Q: What does r2SCAN+D3(BJ) give for ZnCdN4F4 [C2/m]?
A: The volume is 14.8 Å³ per atom.

Task: estimate the r2SCAN+SOC result for YC₆ [R-3m].
Answer: volume 10.2 Å³ per atom